Simulation summary

Compound	Symmetry	Functional	Result
Rb2CaPaTe4	P2/m	HSE06 hybrid DFT	calculated least direct gap 2.07 eV
LiMoO2(AsO4)	Pna21	r2SCAN + spin-orbit coupling	valence spin splitting 0.00 meV; conduction spin splitting 3 meV
Ca3ZnIn3	C2/m	r2SCAN meta-GGA	volume 28 Å³ per atom
RbLiCdTe2	I-4m2	r2SCAN+rVV10	volume 32 Å³ per atom
RbPTeO5	P-1	r2SCAN meta-GGA	field gradient Vzz (Rb) -5.59 ×10²¹ V/m²; field gradient's asymmetry (Rb) 0.69; quadrupole coupling size (Rb) 18.0 MHz; highest NQR line (Rb) 9.71 MHz; field gradient Vzz (P) -3.98 ×10²¹ V/m²; field gradient's asymmetry (P) 0.25
Al3Ge	Pm-3m	r2SCAN meta-GGA	plasma frequency 12.25 eV; rms Fermi velocity 15.5 ×10⁵ m/s; resistivity times mean free path 5.25 ×10⁻¹⁶ Ω m²
Ag5Sn	C2	r2SCAN meta-GGA	mean Bader basin volume (Ag) 17.9 Å³; mean Bader basin volume (Sn) 20.0 Å³
Na2DyBiS4	P2/m	r2SCAN shifted to the HSE06 gap	refractive index at 589 nm (nearly perpendicular to the ab plane) 2.56; refractive index at 589 nm (at 5° from a) 2.81; refractive index at 589 nm (along b) 2.81
InSnVCl6	P312	r2SCAN+U+rVV10	hole mass (in the ab plane) 3.3 m_e; hole mass (along c) 1.5 m_e
CaPdPtSi2	I-4m2	r2SCAN meta-GGA	mean Bader basin volume (Ca) 13.0 Å³; mean Bader basin volume (Pd) 19.4 Å³; mean Bader basin volume (Pt) 23.7 Å³; mean Bader basin volume (Si) 15.4 Å³
GaBi	P4/nmm	r2SCAN+rVV10	field gradient Vzz (Ga) -3.38 ×10²¹ V/m²; field gradient's asymmetry (Ga) 0.00; quadrupole coupling size (Ga) 14.0 MHz; highest NQR line (Ga) 6.98 MHz; field gradient Vzz (Bi) -5.18 ×10²¹ V/m²; field gradient's asymmetry (Bi) 0.00
MgMnSnS4	Imma	r2SCAN meta-GGA	mean Bader charge (Mg) 1.68 e; mean Bader charge (Mn) 1.31 e; mean Bader charge (Sn) 1.72 e; mean Bader charge (S) -1.18 e